Computed values

We ran DD-r2SCAN on a Cu substitutional on Zr (Cu_Zr) in monoclinic zirconia [P21/c, no. 14] (net spin 0 μB at charge -1 and 1 μB at charge -2) (remark: the spin is unsure; the host also self-traps holes; such barriers missed their lab check, and real ones can be far lower) and found that its ΔE_b for hole capture, q = -2 (classical, from potential energy curves along the configuration coordinate) is 0.07 eV and its Marcus hole-capture barrier, q = -2 is 0.05 eV.
We ran GGA-PBEsol on the band of the rock of CH3 bonded to Si (mixed with the torsion of OH bonded to Si; the 2nd highest in wavenumber of 3 such; one mode per cell) at the reacting site after the step O-H* + SiMe3(OMe) → O-SiMe2(OMe)* + CH4 on amorphous SiO2 surface carrying 4.1 × 10¹⁴ OH/cm² (1.5 nm² cell) (remark: not checked against measurements; one small patch, and a learned potential made the glass; the product may have lower forms) and found that its I_IR per cell (E ⊥ surface) is 8.1 km/mol.
We ran r²SCAN on the C-Mg pair (C_O–Mg_Al) in α-alumina [R-3c, no. 167] (charge 0, C1 symmetry, local vibrational mode: the only one) (remark: its lab check passed, but had no case like this) and found that its change in harmonic wavenumber when the defect's carbon-12 atom is replaced by carbon-13 is -25.5 1/cm.
When interstitial N diffusion in V2AlC (vanadium aluminum carbide) [P63/mmc, no. 194] (in the slowest direction, along [001]) is calculated with PBEsol + harmonic transition-state theory on rescaled r2SCAN geometries and vibrations (remark: not checked against measurements; one saddle of the network is mostly a move of host atoms, with an assumed prefactor; most of the impurity would be trapped at vacancies, so a measured diffusivity would be lower), the log₁₀ D (D in m²/s) at 100 °C is -55.7, the log₁₀ D (D in m²/s) at 400 °C is -33.2, the log₁₀ D (D in m²/s) at 800 °C is -22.9, the diffusion E_a (local Arrhenius slope, 400 °C) is 3.73 eV and the common logarithm of the diffusion frequency factor D₀ in m²/s at 400 °C is -5.3.
We ran PW6B95-D3(BJ)//ωB97X-D3(BJ) on the exchange reaction Sn(C2H5)Cl3(g) + Zn(C2H5)2(g) → Sn(C2H5)2Cl2(g) + Zn(C2H5)Cl(g) (remark: not checked against measurements) and found that its reaction enthalpy ΔH_r (298 K) is -80.3 kJ/mol.
We ran RPBE ΔSCF on r2SCAN+rVV10 geometries on a C atom (bonded to 2 H, N and C; C-N 1.46 Å, C-C 1.53 Å; one of 3 alike) of intact adsorbed Hf(NEtMe)4 on O-precovered Ru(0001) (0.25 ML, hcp sites, 2×2) (coverage 0.57 per nm²) (remark: not checked against measurements; the hole is probably overscreened in this small cell; a charge-transfer final state, so the main line may lie higher) and found that its core-level C 1s binding-energy shift (relative to C bonded to 2 H, N and C in gaseous Hf(NEtMe)4, after adding the adsorbate-free surface's work function) is 0.40 eV.
When an In atom (bonded to 6 O at 2.12 to 2.26 Å) in amorphous In-Ga-Zn oxide (In:Ga:Zn = 3:2:1) (defect-free, quenched sample 4) is calculated with r2SCAN with semicore states (remark: such values missed their lab check, which had only other elements; a learned potential made the glass), the nuclear quadrupole interaction constant C_Q(¹¹⁵In) is 211 MHz.
When an Au monomer on bare RuO2(110) is calculated with RPBE (remark: the same calculation in r2SCAN+rVV10 missed its lab check on barriers; the search for paths was incomplete; the slab's magnetism may be an artefact), the hopping barrier along the easiest diffusion direction is 0.334 eV and the activation energy for surface diffusion by hopping, second-lowest-barrier direction is 0.337 eV.
When an O atom (bonded to 1 In and 2 Ga; to 2 Ga without the defect; 3.13 Å from the defect) at an O vacancy holding one H (charge -1; as H on metal; the missing O was bonded to 3 Ga; nearest metals Ga at 1.5 Å, Ga at 2.1 Å, Ga at 2.4 Å, Ga at 3.7 Å and Ga at 3.8 Å) in amorphous In-Ga-Zn oxide (In:Ga:Zn = 1:4:1) is calculated with HSE06 on r2SCAN geometries (remark: such values missed their lab check; a learned potential made the glass; metals trap two of the electrons, and in HSE06 such forms are almost never as stable as charge +1), the ¹⁷O quadrupolar coupling constant C_Q is 5.88 MHz.
When the Cd-Zn pair (Cd_Ga–Zn_Ga) in GaP (gallium phosphide) (charge -1, spin 1/2, about Cs symmetry, nucleus: P with 4 Ga at 2.35 to 2.37 Å, 3.73 Å from the atom with the most spin, mean of 2 alike) is calculated with HSE (remark: the isotropic part lacks core polarization), the weakest principal phosphorus-31 hyperfine coupling is 0.74 MHz, the median-magnitude eigenvalue of A(³¹P) is 0.85 MHz and the ³¹P HFC A_zz (principal value of largest magnitude) is 36.2 MHz.
We ran harmonic transition-state theory on optB88-vdW//rev-vdW-DF2 on the reaction Ni(CH2CHCH2)(Cp)* → Ni(Cp)* + CH2CHCH2* on Ni-terminated δ-Ni2Si(100) (axes b < a < c) precovered with 13.4 Si per nm² (1.05 nm² cell) (remark: the same calculation in rev-vdW-DF2 missed its lab check on clean surfaces' barriers; the surface itself rearranges; may be too fast, as any rise to the separated fragments isn't counted) and found that its log10 of the forward rate coefficient in s⁻¹ at 200 °C is 12.3, its log10 of the forward rate coefficient in s⁻¹ at 300 °C is 12.5, its log10 of the forward rate coefficient in s⁻¹ at 400 °C is 12.7 and its log10 of the reactive uptake coefficient per gas-surface collision at T = 300 °C is 0.0.
We ran rev-vdW-DF2//r2SCAN+rVV10 on the removal of one surface atom as AuCl(g) on Cl-covered Au(100) at a coverage of 11.9 Cl atoms/nm², starting from the clean surface (1.34 nm² cell) (remark: not checked against measurements; a rebuilt layer, which a real surface needn't reach; an upper bound) and found that its lowest-energy removal cost among the sites examined, any ligands taken off the surface is 2.26 eV.